Relaxed structures from a DFT study of P on In's site near the interface of pseudomorphic In0.5Ga0.5As on InP(001)

They can include metastable forms and reference structures, such as a clean host or a free molecule. Learned potentials proposed many of the starting structures, and made any amorphous part.

A periodic cell (As56Ga24In71P41, charge -1, net moment 1 μB), relaxed in r2SCAN:
192
Lattice="11.8138 0 0 0 11.8138 0 0 0 35.5036" pbc="T T T"
As 4.358 1.565 0.76
As 10.266 1.567 0.759
As 1.518 4.331 0.759
As 7.427 4.333 0.76
As 4.358 7.474 0.758
As 10.264 7.473 0.763
As 1.518 10.239 0.761
As 7.419 10.236 0.758
Ga 2.941 2.951 2.231
Ga 8.849 2.951 2.231
In 5.895 5.906 2.193
In 11.802 5.904 2.194
Ga 2.941 8.858 2.232
Ga 8.845 8.857 2.231
In 5.894 11.812 2.195
In 11.801 11.812 2.195
As 1.593 1.455 3.683
As 7.499 1.456 3.682
As 4.295 4.445 3.681
As 10.203 4.445 3.683
As 1.592 7.362 3.682
As 7.498 7.361 3.683
As 4.295 10.352 3.683
As 10.2 10.352 3.681
In 5.9 2.953 5.132
In 11.808 2.952 5.133
In 5.9 8.86 5.133
In 11.806 8.86 5.131
Ga 2.947 5.905 5.16
Ga 8.854 5.905 5.16
Ga 2.947 11.812 5.16
Ga 8.854 11.812 5.16
As 4.315 1.476 6.614
As 10.222 1.475 6.614
As 1.585 4.426 6.615
As 7.491 4.426 6.616
As 4.315 7.382 6.615
As 10.221 7.382 6.615
As 1.584 10.333 6.615
As 7.491 10.333 6.615
In -0.001 0 8.092
In 5.906 0 8.091
Ga 2.953 2.952 8.075
Ga 8.86 2.952 8.073
In 0 5.907 8.091
In 5.907 5.907 8.092
Ga 2.953 8.859 8.073
Ga 8.86 8.859 8.075
As 1.598 1.483 9.549
As 7.505 1.483 9.548
As 4.313 4.42 9.549
As 10.22 4.419 9.547
As 1.599 7.39 9.548
As 4.312 10.326 9.548
As 10.219 10.327 9.549
As 7.505 7.39 9.55
Ga 8.865 0.001 11.008
In 0.005 2.954 11.029
In 5.913 2.954 11.028
Ga 2.959 5.907 11.009
Ga 8.867 5.905 11.008
In 0.006 8.861 11.027
In 5.912 8.862 11.03
Ga 2.958 11.812 11.008
As 4.326 1.458 12.48
As 10.232 1.459 12.483
As 1.596 4.447 12.482
As 7.504 4.446 12.483
As 4.326 7.366 12.483
As 10.236 7.362 12.48
As 1.597 10.353 12.483
As 7.503 10.355 12.483
Ga 2.965 2.953 13.92
Ga 8.87 2.954 13.925
Ga 2.964 8.861 13.924
Ga 8.875 8.86 13.916
In 0.01 0 13.987
In 5.916 0.003 13.989
In 0.012 5.908 13.991
In 5.919 5.908 13.988
As 1.615 1.511 15.412
As 7.52 1.512 15.418
As 4.319 4.393 15.413
As 10.225 4.396 15.418
As 1.617 7.418 15.419
As 7.526 7.422 15.409
As 4.317 10.303 15.417
As 10.228 10.296 15.413
Ga 8.878 5.916 16.848
Ga 8.875 11.807 16.843
Ga 2.965 0.002 16.851
In 0.015 2.951 16.927
In 5.923 2.96 16.933
Ga 2.975 5.907 16.85
In 0.02 8.863 16.935
In 5.927 8.863 16.924
As 4.38 1.374 18.338
As 10.29 1.359 18.328
As 1.561 4.532 18.333
As 7.465 4.55 18.335
As 4.396 7.278 18.334
As 10.287 7.287 18.345
As 1.57 10.437 18.348
As 7.466 10.44 18.342
In 2.972 2.957 19.903
In 8.883 2.956 19.875
In 3.005 8.865 19.909
In 8.875 8.865 19.918
In 5.924 0.004 19.96
In 0.028 5.913 19.954
In 5.94 5.926 19.974
In 0.009 11.8 19.96
P 1.489 1.492 21.389
P 7.39 1.528 21.38
P 4.459 4.413 21.395
P 10.365 4.396 21.371
P 1.512 7.414 21.384
P 7.412 7.415 21.437
P 4.491 10.305 21.43
P 10.358 10.308 21.421
In 8.872 0.035 22.853
In 0.028 2.966 22.886
In 5.924 2.965 22.91
In 2.988 5.923 22.866
In 8.919 5.895 22.886
In 0.005 8.809 22.916
In 2.967 11.802 22.86
In 5.981 8.884 22.985
P 4.425 1.474 24.341
P 10.344 1.501 24.339
P 1.523 4.426 24.336
P 1.48 10.339 24.341
P 7.391 4.456 24.36
P 10.377 7.337 24.369
P 4.453 7.383 24.375
P 7.447 10.441 24.437
P 9.052 9.174 25.549
In 11.805 0.006 25.806
In 2.967 2.951 25.819
In 8.858 2.966 25.828
In 0.008 5.862 25.8
In 2.951 8.864 25.828
In 5.867 0.024 25.858
In 5.97 5.962 25.894
P 7.492 7.498 27.221
P 10.217 10.342 27.182
P 1.469 1.477 27.296
P 7.36 1.504 27.309
P 4.427 4.449 27.295
P 10.328 4.434 27.313
P 1.452 7.378 27.282
P 4.424 10.325 27.322
In 8.789 5.937 28.728
In 5.938 8.796 28.731
In 11.711 8.842 28.692
In 11.793 2.945 28.77
In 5.881 2.974 28.785
In 2.937 5.914 28.77
In 2.928 11.799 28.775
In 8.811 11.803 28.765
P 4.4 1.48 30.249
P 10.305 1.47 30.242
P 1.464 4.42 30.246
P 4.406 7.397 30.248
P 10.294 7.38 30.236
P 1.409 10.305 30.2
P 7.354 10.316 30.248
P 7.376 4.425 30.259
In 8.84 2.946 31.738
In 2.933 2.952 31.741
In 5.884 5.907 31.695
In 11.789 5.909 31.687
In 2.906 8.86 31.708
In 8.842 8.861 31.732
In 5.883 11.806 31.698
In 11.789 11.802 31.687
P 1.447 1.444 33.196
P 7.357 1.444 33.205
P 4.418 4.451 33.205
P 10.325 4.452 33.2
P 1.446 7.357 33.199
P 7.358 7.36 33.201
P 4.397 10.352 33.189
P 10.324 10.356 33.205
In 11.796 2.95 34.645
In 5.88 8.861 34.639
In 5.891 2.949 34.65
In 2.933 5.906 34.699
In 8.843 5.907 34.699
In 11.795 8.856 34.651
In 2.933 11.811 34.7
In 8.841 11.808 34.705

A periodic cell (As56Ga24In71P41), relaxed in r2SCAN:
192
Lattice="11.8138 0 0 0 11.8138 0 0 0 35.5036" pbc="T T T"
As 7.457 10.266 0.75
As 4.391 1.586 0.752
As 10.294 1.587 0.756
As 1.548 4.356 0.751
As 7.453 4.351 0.758
As 4.388 7.492 0.759
As 10.302 7.495 0.75
As 1.548 10.257 0.756
In 0.01 0.011 2.193
In 5.918 0.012 2.194
Ga 2.964 2.966 2.226
Ga 8.87 2.965 2.232
In 0.011 5.919 2.194
In 5.917 5.918 2.197
Ga 2.964 8.871 2.232
Ga 8.875 8.877 2.223
As 1.612 1.471 3.677
As 7.518 1.47 3.681
As 4.313 4.457 3.68
As 10.222 4.459 3.679
As 1.611 7.377 3.681
As 7.521 7.38 3.675
As 4.315 10.366 3.679
As 10.222 10.366 3.679
In 0.006 2.959 5.131
In 5.911 2.959 5.132
In 0.005 8.867 5.132
In 5.914 8.866 5.13
Ga 2.959 0.008 5.158
Ga 8.866 0.007 5.159
Ga 2.959 5.914 5.159
Ga 8.866 5.916 5.157
As 4.323 1.483 6.614
As 10.23 1.483 6.614
As 1.593 4.435 6.614
As 7.5 4.436 6.612
As 4.323 7.391 6.614
As 10.23 7.391 6.614
As 1.593 10.342 6.613
As 7.5 10.342 6.614
In 0 0.001 8.091
In 5.907 0.001 8.09
Ga 2.954 2.956 8.073
Ga 8.861 2.956 8.073
In 0 5.908 8.09
In 5.907 5.907 8.09
Ga 2.954 8.863 8.073
Ga 8.86 8.862 8.073
As 1.596 1.485 9.549
As 7.503 1.484 9.55
As 4.309 4.423 9.55
As 10.216 4.423 9.55
As 7.502 7.391 9.548
As 4.309 10.33 9.55
As 10.216 10.329 9.55
As 1.595 7.392 9.55
In 5.901 2.949 11.027
In 11.809 2.95 11.026
Ga 2.948 5.903 11.008
Ga 8.854 5.903 11.007
In 5.901 8.855 11.025
In 11.807 8.856 11.028
Ga 2.949 11.811 11.008
Ga 8.856 11.809 11.008
As 4.311 1.456 12.487
As 10.22 1.455 12.484
As 1.582 4.441 12.486
As 7.489 4.442 12.484
As 4.312 7.363 12.484
As 10.216 7.362 12.487
As 1.582 10.35 12.484
As 7.489 10.345 12.486
Ga 2.942 2.945 13.925
Ga 8.851 2.944 13.919
Ga 8.845 8.847 13.927
Ga 2.943 8.852 13.919
In 5.896 5.898 13.984
In 11.802 5.897 13.985
In 5.897 11.802 13.984
In 11.805 11.806 13.986
As 1.591 1.501 15.426
As 7.499 1.499 15.415
As 4.293 4.389 15.421
As 10.199 4.384 15.419
As 1.59 7.408 15.416
As 7.491 7.401 15.431
As 4.292 10.293 15.419
As 10.2 10.293 15.416
Ga 2.935 5.896 16.848
Ga 8.846 11.799 16.845
In 5.893 2.938 16.919
In 11.797 2.943 16.929
Ga 8.842 5.881 16.856
In 5.878 8.842 16.932
In 11.797 8.848 16.92
Ga 2.942 11.799 16.853
As 4.353 1.363 18.345
As 10.255 1.357 18.343
As 1.528 4.522 18.346
As 10.257 7.263 18.335
As 1.524 10.423 18.343
As 7.43 10.425 18.334
As 7.436 4.494 18.356
As 4.325 7.27 18.358
In 2.938 2.938 19.901
In 8.832 2.897 19.927
In 5.879 5.879 19.941
In 2.895 8.834 19.928
In 8.833 8.835 19.883
In 11.787 5.888 19.953
In 5.888 11.789 19.952
In 11.808 11.809 19.954
P 1.461 1.492 21.416
P 4.416 4.385 21.412
P 10.331 4.368 21.397
P 7.351 7.385 21.376
P 4.396 10.304 21.396
P 10.325 10.293 21.382
P 7.369 1.42 21.454
P 1.391 7.396 21.454
In 8.828 5.867 22.829
In 5.89 2.917 22.905
In 11.795 2.933 22.922
In 2.917 5.889 22.864
In 5.863 8.831 22.871
In 2.932 11.798 22.882
In 8.906 11.755 22.92
In 11.756 8.906 22.961
P 7.37 4.409 24.343
P 4.393 7.356 24.344
P 4.447 1.418 24.375
P 10.349 1.437 24.392
P 1.432 4.46 24.374
P 10.159 7.427 24.424
P 7.442 10.168 24.429
P 1.451 10.365 24.393
P 8.097 8.097 25.055
In 2.943 2.942 25.822
In 8.845 2.933 25.813
In 5.882 5.883 25.817
In 2.931 8.846 25.814
In 11.788 5.953 25.896
In 5.954 11.785 25.898
In 11.742 11.743 25.958
P 7.474 7.474 27.122
P 10.18 10.181 27.158
P 1.475 1.476 27.3
P 7.422 1.465 27.334
P 4.42 4.42 27.302
P 10.338 4.408 27.292
P 1.463 7.424 27.335
P 4.409 10.337 27.293
In 8.944 5.976 28.73
In 5.977 8.943 28.728
In 11.759 8.993 28.716
In 8.992 11.76 28.718
In 2.96 0.028 28.789
In 0.028 2.961 28.788
In 5.93 2.963 28.77
In 2.963 5.93 28.771
P 10.35 1.5 30.246
P 7.418 4.492 30.185
P 4.495 7.421 30.185
P 10.373 7.443 30.237
P 1.497 10.347 30.246
P 7.44 10.371 30.237
P 4.449 1.505 30.252
P 1.502 4.447 30.252
In 0.023 0.024 31.704
In 5.937 0.016 31.697
In 2.971 2.972 31.746
In 8.879 2.998 31.706
In 0.016 5.938 31.698
In 5.933 5.933 31.686
In 2.998 8.879 31.705
In 8.871 8.872 31.739
P 1.49 1.474 33.206
P 7.403 1.492 33.179
P 4.461 4.479 33.188
P 10.358 4.479 33.191
P 1.509 7.386 33.179
P 7.392 7.376 33.201
P 4.46 10.376 33.191
P 10.36 10.377 33.194
In 0.01 2.974 34.649
In 5.925 2.972 34.645
In 0.025 8.877 34.639
In 2.973 0.011 34.702
In 8.877 0.025 34.691
In 2.972 5.926 34.698
In 8.876 5.922 34.706
In 5.921 8.876 34.653

A periodic cell (As56Ga24In71P41), relaxed in r2SCAN:
192
Lattice="11.8138 0 0 0 11.8138 0 0 0 35.5036" pbc="T T T"
As 4.354 1.591 0.757
As 10.261 1.593 0.762
As 1.514 4.357 0.753
As 7.421 4.36 0.766
As 4.353 7.499 0.762
As 10.262 7.498 0.765
As 1.511 10.263 0.765
As 7.414 10.272 0.75
In 5.887 0.022 2.201
In 11.793 0.02 2.203
Ga 2.935 2.973 2.232
Ga 8.843 2.973 2.24
In 5.889 5.929 2.203
In 11.798 5.924 2.201
Ga 2.934 8.879 2.239
Ga 8.838 8.884 2.23
As 1.59 1.474 3.682
As 7.496 1.473 3.684
As 4.291 4.461 3.681
As 10.2 4.461 3.684
As 1.589 7.378 3.685
As 7.497 7.384 3.682
As 4.292 10.368 3.684
As 10.195 10.368 3.682
In 5.894 2.967 5.137
In 11.803 2.965 5.137
In 5.896 8.874 5.138
In 11.8 8.873 5.136
Ga 2.942 0.012 5.163
Ga 8.848 0.011 5.164
Ga 2.943 5.917 5.164
Ga 8.85 5.92 5.162
As 4.313 1.483 6.616
As 10.22 1.482 6.615
As 1.584 4.434 6.617
As 7.49 4.436 6.615
As 4.314 7.389 6.615
As 10.22 7.39 6.617
As 1.582 10.341 6.615
As 7.49 10.342 6.618
In 5.903 0.004 8.095
In 11.809 0.004 8.094
Ga 2.95 2.956 8.077
Ga 8.857 2.955 8.075
In 5.903 5.911 8.094
In 11.81 5.91 8.094
Ga 2.95 8.862 8.075
Ga 8.857 8.863 8.077
As 4.313 4.419 9.55
As 10.221 4.417 9.548
As 1.6 7.388 9.549
As 4.313 10.325 9.549
As 1.598 1.482 9.55
As 7.506 1.481 9.551
As 7.506 7.388 9.551
As 10.22 10.325 9.551
In 0.004 2.949 11.03
In 5.911 2.949 11.027
Ga 2.958 5.901 11.01
Ga 8.866 5.899 11.006
In 0.006 8.855 11.027
In 5.911 8.857 11.03
Ga 2.957 11.807 11.007
Ga 8.864 11.807 11.011
As 4.328 1.448 12.48
As 10.235 1.448 12.486
As 1.599 4.435 12.486
As 7.507 4.435 12.483
As 4.328 7.356 12.485
As 10.24 7.35 12.479
As 1.599 10.342 12.483
As 7.507 10.34 12.489
Ga 2.966 2.937 13.921
Ga 8.87 2.939 13.922
Ga 2.964 8.848 13.922
Ga 8.879 8.837 13.918
In 0.012 5.893 13.989
In 5.92 5.894 13.985
In 0.011 11.799 13.986
In 5.916 11.803 13.985
As 1.62 1.489 15.417
As 7.523 1.493 15.418
As 4.325 4.375 15.414
As 10.228 4.376 15.419
As 1.62 7.399 15.419
As 7.534 7.392 15.416
As 4.319 10.287 15.417
As 10.234 10.273 15.414
Ga 2.978 5.886 16.842
Ga 8.876 11.781 16.834
In 0.016 2.928 16.922
In 5.925 2.937 16.928
Ga 8.881 5.879 16.858
In 0.026 8.839 16.935
In 5.935 8.843 16.91
Ga 2.969 11.793 16.854
As 4.388 1.349 18.345
As 10.297 1.321 18.322
As 1.569 4.505 18.326
As 4.411 7.254 18.324
As 10.289 7.263 18.347
As 7.465 10.421 18.34
As 7.479 4.494 18.357
As 1.579 10.409 18.359
In 2.973 2.93 19.895
In 8.879 2.869 19.893
In 0.031 5.877 19.938
In 3.031 8.838 19.899
In 8.873 8.844 19.904
In 5.945 5.894 19.956
In 0.01 11.771 19.959
In 5.928 11.79 19.964
P 10.378 4.331 21.344
P 1.494 1.461 21.391
P 4.472 4.38 21.389
P 1.532 7.379 21.356
P 7.417 7.385 21.424
P 10.36 10.271 21.427
P 7.404 1.435 21.452
P 4.5 10.284 21.452
In 2.981 5.88 22.837
In 8.96 5.863 22.821
In 0.029 2.924 22.881
In 5.93 2.941 22.91
In 0.023 8.754 22.881
In 8.89 11.743 22.931
In 2.961 11.782 22.868
In 5.982 8.829 22.971
P 4.433 1.454 24.348
P 1.533 4.389 24.325
P 7.41 4.464 24.332
P 10.392 7.286 24.3
P 1.448 10.321 24.336
P 10.32 1.486 24.359
P 4.408 7.387 24.356
P 7.43 10.305 24.584
In 0.03 5.872 25.738
In 2.974 2.938 25.822
In 8.847 2.982 25.83
In 5.963 5.984 25.796
In 2.924 8.873 25.829
In 11.74 11.764 25.804
In 5.869 0.036 25.889
P 8.785 8.955 25.883
P 7.437 7.639 27.234
P 10.088 10.299 27.249
P 1.413 1.47 27.278
P 7.347 1.538 27.318
P 4.444 4.499 27.275
P 10.335 4.472 27.274
P 1.429 7.388 27.272
P 4.37 10.371 27.318
In 8.874 6.008 28.705
In 11.715 8.852 28.706
In 2.891 0.037 28.786
In 8.781 0.059 28.811
In 5.872 3.02 28.784
In 11.781 2.981 28.76
In 2.927 5.944 28.757
In 5.861 8.942 28.8
P 4.389 1.524 30.24
P 10.301 1.523 30.249
P 1.461 4.448 30.231
P 7.379 4.521 30.196
P 4.393 7.426 30.241
P 1.388 10.343 30.198
P 10.299 7.427 30.265
P 7.347 10.374 30.29
In 11.774 0.026 31.701
In 5.858 0.052 31.727
In 2.923 2.987 31.746
In 8.827 3.023 31.716
In 5.882 5.95 31.698
In 11.796 5.928 31.7
In 2.891 8.896 31.712
In 8.827 8.896 31.767
P 1.441 1.476 33.195
P 7.355 1.511 33.188
P 4.416 4.486 33.194
P 10.317 4.487 33.2
P 1.443 7.39 33.197
P 7.346 7.39 33.212
P 4.381 10.386 33.189
P 10.316 10.393 33.212
In 2.92 0.027 34.712
In 8.828 0.043 34.704
In 5.881 2.989 34.659
In 11.786 2.978 34.652
In 2.932 5.937 34.704
In 8.836 5.935 34.715
In 5.865 8.895 34.651
In 11.788 8.886 34.661

A periodic cell (As56Ga24In71P41, charge +1, net moment 1 μB), relaxed in r2SCAN:
192
Lattice="11.8138 0 0 0 11.8138 0 0 0 35.5036" pbc="T T T"
As 4.363 1.573 0.747
As 1.521 4.342 0.745
As 7.421 10.256 0.744
As 10.269 1.576 0.758
As 7.429 4.341 0.76
As 4.361 7.482 0.758
As 10.273 7.477 0.751
As 1.521 10.247 0.76
In 5.894 0.006 2.2
In 11.801 0.004 2.202
Ga 2.942 2.957 2.227
Ga 8.85 2.958 2.239
In 5.897 5.913 2.202
In 11.806 5.908 2.199
Ga 2.942 8.864 2.238
Ga 8.847 8.866 2.223
As 1.595 1.462 3.676
As 7.5 1.461 3.68
As 4.295 4.447 3.676
As 10.205 4.448 3.68
As 1.594 7.367 3.68
As 7.503 7.372 3.676
As 4.297 10.356 3.68
As 10.2 10.353 3.675
In 5.898 2.955 5.135
In 11.808 2.953 5.135
In 5.901 8.862 5.135
In 11.804 8.861 5.134
Ga 2.946 0.001 5.16
Ga 2.946 5.905 5.16
Ga 8.854 5.909 5.16
Ga 8.852 11.812 5.16
As 4.314 1.475 6.613
As 10.221 1.473 6.612
As 1.585 4.427 6.614
As 7.491 4.428 6.612
As 4.315 7.381 6.612
As 10.221 7.382 6.614
As 1.583 10.334 6.612
As 7.491 10.334 6.614
Ga 2.95 2.95 8.073
Ga 8.857 2.949 8.072
In 5.903 5.904 8.091
In 11.81 5.904 8.091
Ga 2.95 8.856 8.072
Ga 8.857 8.856 8.074
In 5.903 11.811 8.091
In 11.81 11.81 8.091
As 1.596 1.478 9.548
As 7.503 1.477 9.549
As 4.31 4.416 9.548
As 10.217 4.415 9.548
As 1.596 7.385 9.549
As 7.503 7.385 9.549
As 4.31 10.322 9.549
As 10.216 10.322 9.549
In 0.001 2.947 11.025
In 5.906 2.946 11.024
Ga 2.954 5.899 11.006
Ga 8.861 5.899 11.005
In 0 8.853 11.024
In 5.908 8.854 11.026
Ga 2.954 11.806 11.005
Ga 8.861 11.805 11.007
As 4.32 1.451 12.484
As 10.229 1.45 12.484
As 1.593 4.435 12.486
As 7.498 4.436 12.482
As 4.322 7.357 12.484
As 10.228 7.356 12.484
As 1.591 10.343 12.482
As 7.501 10.341 12.489
Ga 2.958 2.941 13.922
Ga 8.864 2.942 13.916
Ga 2.957 8.85 13.916
Ga 8.867 8.845 13.924
In 0.004 5.896 13.982
In 5.911 5.895 13.98
In 0.005 11.803 13.98
In 5.91 11.803 13.98
As 1.609 1.493 15.423
As 7.515 1.498 15.417
As 4.313 4.384 15.421
As 10.217 4.382 15.417
As 1.61 7.404 15.418
As 7.515 7.396 15.423
As 4.309 10.291 15.417
As 10.224 10.29 15.422
Ga 2.962 5.895 16.843
Ga 8.867 5.883 16.849
Ga 2.962 11.796 16.849
Ga 8.868 11.8 16.839
In 0.003 2.937 16.917
In 5.917 2.94 16.921
In 0.018 8.848 16.924
In 5.911 8.845 16.913
As 4.378 1.356 18.345
As 10.278 1.356 18.344
As 1.551 4.515 18.335
As 4.375 7.269 18.346
As 10.279 7.268 18.336
As 7.453 10.426 18.334
As 7.465 4.5 18.359
As 1.568 10.415 18.361
In 2.962 2.937 19.886
In 8.868 2.911 19.921
In 0.009 5.891 19.933
In 5.919 5.891 19.942
In 2.988 8.845 19.925
In 8.865 8.848 19.878
In 0.008 11.794 19.943
In 5.92 11.794 19.949
P 1.483 1.479 21.396
P 4.451 4.385 21.395
P 10.357 4.393 21.4
P 1.474 7.387 21.403
P 7.398 7.394 21.402
P 10.349 10.284 21.402
P 7.391 1.438 21.451
P 4.491 10.295 21.452
In 2.961 5.882 22.839
In 0.018 2.94 22.882
In 5.913 2.936 22.898
In 8.885 5.902 22.853
In 5.958 8.814 22.942
In 11.807 8.827 22.9
In 2.962 11.8 22.856
In 8.901 11.757 22.9
P 1.494 4.421 24.341
P 7.398 4.44 24.339
P 4.406 7.378 24.35
P 1.471 10.329 24.34
P 4.439 1.445 24.355
P 10.322 1.48 24.351
P 10.306 7.387 24.397
P 7.477 10.25 24.553
In 2.96 2.941 25.817
In 8.851 2.963 25.826
In 0.007 5.891 25.801
In 5.944 5.952 25.778
In 2.936 8.862 25.825
In 11.762 11.771 25.78
In 5.891 0.008 25.882
P 8.801 8.917 25.853
P 7.494 7.596 27.177
P 10.119 10.223 27.18
P 1.425 1.451 27.273
P 7.361 1.51 27.304
P 10.337 4.438 27.282
P 4.451 4.475 27.273
P 1.458 7.378 27.281
P 4.391 10.35 27.305
In 8.899 5.968 28.726
In 11.745 8.816 28.724
In 2.911 0.018 28.78
In 8.784 0.004 28.777
In 5.882 2.989 28.779
In 11.8 2.954 28.767
In 2.946 5.915 28.767
In 5.9 8.929 28.773
P 4.401 1.502 30.234
P 10.311 1.47 30.212
P 1.473 4.425 30.23
P 7.385 4.491 30.187
P 4.434 7.405 30.209
P 1.406 10.326 30.187
P 10.31 7.406 30.265
P 7.368 10.344 30.279
In 5.872 0.028 31.721
In 11.787 0.002 31.701
In 8.842 2.98 31.699
In 5.898 5.927 31.7
In 11.811 5.903 31.707
In 2.921 8.872 31.697
In 2.936 2.964 31.75
In 8.842 8.872 31.778
P 1.45 1.455 33.187
P 7.368 1.486 33.176
P 4.428 4.467 33.186
P 10.324 4.453 33.181
P 1.466 7.372 33.18
P 7.358 7.367 33.208
P 4.396 10.363 33.176
P 10.33 10.372 33.208
In 2.931 0.005 34.708
In 8.84 0.023 34.705
In 5.895 2.968 34.655
In 11.796 2.956 34.651
In 2.944 5.918 34.704
In 8.849 5.906 34.71
In 5.877 8.874 34.652
In 11.808 8.864 34.656

A periodic cell (As56Ga24In71P41, charge -2), relaxed in r2SCAN:
192
Lattice="11.8138 0 0 0 11.8138 0 0 0 35.5036" pbc="T T T"
As 4.354 1.551 0.754
As 10.263 1.553 0.754
As 1.513 4.319 0.755
As 7.423 4.322 0.753
As 4.355 7.462 0.752
As 10.259 7.456 0.754
As 1.514 10.228 0.756
As 7.416 10.224 0.754
Ga 2.944 2.945 2.224
Ga 8.849 2.944 2.225
In 5.896 5.899 2.188
In 11.802 5.898 2.189
Ga 2.942 8.851 2.225
Ga 8.848 8.85 2.223
In 5.896 11.805 2.189
In 11.802 11.805 2.192
As 1.593 1.452 3.678
As 7.499 1.45 3.678
As 4.295 4.439 3.677
As 10.202 4.438 3.678
As 1.591 7.357 3.679
As 7.498 7.357 3.678
As 4.295 10.345 3.678
As 10.2 10.345 3.678
In 11.809 2.95 5.13
In 5.903 2.951 5.128
In 5.902 8.857 5.129
In 11.809 8.857 5.129
Ga 2.95 5.903 5.155
Ga 8.855 5.902 5.154
Ga 2.948 11.809 5.155
Ga 8.857 11.81 5.155
As 4.314 1.473 6.61
As 10.222 1.473 6.612
As 1.585 4.426 6.612
As 7.491 4.427 6.613
As 4.315 7.38 6.612
As 10.221 7.379 6.61
As 1.584 10.333 6.613
As 7.491 10.334 6.612
In 0.003 0.004 8.091
In 5.909 0.004 8.09
Ga 2.956 2.956 8.071
Ga 8.865 2.958 8.069
In 0.003 5.91 8.09
In 5.91 5.912 8.091
Ga 2.958 8.864 8.069
Ga 8.863 8.863 8.07
As 1.599 1.489 9.549
As 7.507 1.492 9.544
As 4.314 4.425 9.546
As 10.221 4.425 9.547
As 1.601 7.397 9.544
As 7.507 7.397 9.549
As 4.314 10.332 9.547
As 10.221 10.331 9.546
Ga 2.965 0.01 11.008
Ga 8.87 0.012 11.004
In 0.01 2.965 11.03
In 5.919 2.965 11.028
Ga 2.964 5.918 11.006
Ga 8.873 5.918 11.008
In 0.013 8.872 11.026
In 5.918 8.873 11.03
As 4.331 1.471 12.482
As 10.235 1.47 12.483
As 1.601 4.46 12.483
As 7.507 4.459 12.484
As 4.329 7.377 12.484
As 10.241 7.378 12.482
As 1.599 10.365 12.484
As 7.508 10.37 12.482
Ga 2.971 2.97 13.919
Ga 8.875 2.968 13.924
Ga 2.968 8.874 13.925
Ga 8.882 8.88 13.913
In 0.014 0.015 13.991
In 5.921 0.017 13.992
In 0.017 5.922 13.992
In 5.923 5.923 13.992
As 1.618 1.529 15.412
As 7.522 1.529 15.419
As 4.321 4.407 15.417
As 10.228 4.409 15.417
As 1.62 7.431 15.421
As 7.529 7.442 15.405
As 4.319 10.318 15.418
As 10.23 10.313 15.417
Ga 8.882 5.936 16.844
Ga 2.97 0.021 16.851
Ga 8.882 0.018 16.851
In 0.021 2.971 16.929
In 5.928 2.976 16.937
Ga 2.978 5.924 16.856
In 0.025 8.881 16.937
In 5.932 8.881 16.925
As 4.384 1.39 18.345
As 10.291 1.393 18.339
As 1.561 4.552 18.343
As 7.471 4.57 18.333
As 4.399 7.298 18.338
As 10.294 7.3 18.346
As 1.575 10.456 18.348
As 7.467 10.461 18.344
In 2.971 2.97 19.91
In 8.888 2.997 19.894
In 3.007 8.883 19.912
In 8.881 8.882 19.91
In 0.012 0.007 19.957
In 5.934 0.029 19.969
In 0.034 5.938 19.97
In 5.935 5.931 19.973
P 1.486 1.508 21.399
P 7.403 1.551 21.383
P 4.455 4.425 21.405
P 10.363 4.445 21.409
P 1.512 7.441 21.397
P 7.408 7.429 21.424
P 4.498 10.322 21.431
P 10.357 10.327 21.408
In 2.978 0.004 22.863
In 8.864 0.023 22.866
In 0.017 2.978 22.899
In 5.928 2.971 22.913
In 2.975 5.933 22.87
In 8.884 5.933 22.917
In 11.809 8.856 22.928
In 5.967 8.873 22.98
P 10.343 1.499 24.343
P 1.501 4.45 24.35
P 1.5 10.354 24.348
P 4.443 1.47 24.351
P 7.377 4.466 24.378
P 4.457 7.368 24.383
P 10.342 7.413 24.411
P 7.468 10.384 24.421
P 9.451 9.474 25.206
In 11.805 0.001 25.815
In 2.972 2.963 25.814
In 8.865 2.97 25.821
In 11.794 5.882 25.832
In 2.966 8.867 25.822
In 5.986 5.983 25.939
In 5.89 11.798 25.852
P 7.536 7.536 27.176
P 10.268 10.305 27.188
P 1.484 1.487 27.29
P 7.367 1.489 27.295
P 4.436 4.441 27.298
P 10.312 4.434 27.331
P 1.47 7.373 27.286
P 4.434 10.31 27.334
In 8.74 5.952 28.708
In 5.952 8.74 28.709
In 11.728 8.812 28.708
In 8.801 11.755 28.731
In 11.792 2.931 28.762
In 5.883 2.952 28.777
In 2.939 5.893 28.771
In 2.928 11.793 28.764
P 10.298 1.434 30.213
P 4.401 1.464 30.248
P 1.458 4.405 30.246
P 4.402 7.379 30.249
P 10.287 7.354 30.233
P 1.416 10.297 30.2
P 7.344 10.291 30.237
P 7.373 4.407 30.254
In 2.933 2.938 31.734
In 8.843 2.921 31.714
In 5.881 5.888 31.69
In 11.781 5.892 31.685
In 2.909 8.847 31.704
In 8.844 8.849 31.719
In 5.885 11.786 31.689
In 11.787 11.79 31.677
P 1.444 1.431 33.19
P 7.357 1.43 33.196
P 4.415 4.436 33.204
P 10.32 4.426 33.191
P 1.443 7.344 33.194
P 7.358 7.346 33.192
P 4.399 10.338 33.188
P 10.323 10.343 33.199
In 5.891 2.933 34.644
In 11.795 2.936 34.641
In 5.883 8.846 34.633
In 11.792 8.843 34.646
In 2.929 5.894 34.694
In 8.841 5.89 34.686
In 2.932 11.798 34.692
In 8.839 11.794 34.698
